Computed values

DD-PBE0 gives the nitrogen-on-oxygen substitutional defect in InGaZnO₄ (amorphous) (on O site, pre-defect bond distances to Ga/Zn/In = 1.89/1.95/2.12 Å) (remark: a learned potential made the glass; not checked against measurements, and a related check on crystals missed; a single hole may be bound too weakly; one site in one model; includes a lasting rearrangement of the glass) a donor level (+/0) below E_c of 1.38 eV and a donor level (+/0) above E_v of 1.97 eV.